First-principles data

Calculations on InAu2SbBi2 (Cm) with PBEsol yield a volume of 26 Å³/atom.